[r2SCAN] hexagonal Li2CoSi3 in P63/mmc: ΔE_f = -0.30 eV atom⁻¹
[PBE] rhombohedral La2GeI2 in R-3m: ΔE_f = -1.30 eV atom⁻¹
[r2SCAN] orthorhombic Ca2TiS4 in Cmmm: ΔE_f = -1.99 eV atom⁻¹
[r2SCAN] orthorhombic Na3OsO4 in Cmmm: ΔE_f = -1.53 eV atom⁻¹
[r²SCAN+U] monoclinic Na3Ni3MnO8 in C2/m: ΔE_f = -1.49 eV atom⁻¹
[HSE06+D3] PbO in R3m: ΔE_f = -0.84 eV atom⁻¹; vs experiment: PbO (litharge, P4/nmm): formation enthalpy -219.4 kJ/mol (298.15 K)
[r2SCAN] triclinic Mg2ScRuO6 in P-1: ΔE_f = -2.49 eV atom⁻¹
[r²SCAN+rVV10] NaNi3Be2Sb2 in R-3m: ΔE_f = -0.35 eV atom⁻¹
[r2SCAN] rhombohedral Mg2NCl in R3m: ΔE_f = -1.32 eV atom⁻¹
[r²SCAN+rVV10] tetragonal Cs2MgNiH6 in I4/mmm: ΔE_f = -0.11 eV atom⁻¹
[r²SCAN+U] tetragonal K2ZnF4 in I-42m: ΔE_f = -2.74 eV atom⁻¹
[r2SCAN] CsCu2F7 in Pmc21: ΔE_f = -1.97 eV atom⁻¹
[r2SCAN] trigonal SrZn2As2 in P-3m1: ΔE_f = -0.81 eV atom⁻¹
[PBE] cubic Cs2TaCl6 in Fm-3m: ΔE_f = -1.72 eV atom⁻¹; vs experiment: formation enthalpy -1711 kJ/mol, or -1.97 eV/atom (single crystal, 298 K)
[PBE] orthorhombic RbAgNd2Se4 in Cmcm: ΔE_f = -1.49 eV atom⁻¹
[r²SCAN+U] MnO(OH) in Pmn21: ΔE_f = -1.69 eV atom⁻¹; vs experiment: MnO(OH) (monoclinic, P21/c): formation enthalpy -577 kJ/mol (298 K)
[r2SCAN] hexagonal GdWP in P-62m: ΔE_f = -0.51 eV atom⁻¹
[r2SCAN] tetragonal La12Ni2Pb3 in I4/mmm: ΔE_f = -0.37 eV atom⁻¹
[r2SCAN] cubic KBa4Nb3O12 in Im-3m, spin polarization neglected: ΔE_f = -2.98 eV atom⁻¹
[PBE] CsBa2I5 in Cmcm, no spin: ΔE_f = -1.74 eV atom⁻¹
[r²SCAN+D4] triclinic AuTeBr8 in P-1: ΔE_f = -0.28 eV atom⁻¹
[optB86b-vdW] hexagonal NbSeS in P63mc: ΔE_f = -1.01 eV atom⁻¹
[r²SCAN+rVV10] orthorhombic KAg2TaS4 in Ama2: ΔE_f = -0.84 eV atom⁻¹
[PBEsol] cubic CoRhBe2 in Fm-3m: ΔE_f = -0.45 eV atom⁻¹
[r2SCAN] hexagonal Ca3In in P63/mmc: ΔE_f = -0.36 eV atom⁻¹
[r2SCAN] hexagonal YPtAs in P63mc: ΔE_f = -1.36 eV atom⁻¹
[r2SCAN] tetragonal LuMn2Si2C in P4/mmm: ΔE_f = -0.42 eV atom⁻¹
[r2SCAN] trigonal LiCuMnSe2 in P3m1: ΔE_f = -0.83 eV atom⁻¹
[r2SCAN] KLiZrF6 in P4/nmm: ΔE_f = -3.67 eV atom⁻¹
[r²SCAN+rVV10] monoclinic TlHg3O2F3 in Pc: ΔE_f = -1.17 eV atom⁻¹
[r²SCAN+rVV10] monoclinic RbTlSe in C2/m: ΔE_f = -0.89 eV atom⁻¹
[r²SCAN+rVV10] tetragonal Na2Cu4OSe2 in I4/mmm: ΔE_f = -0.55 eV atom⁻¹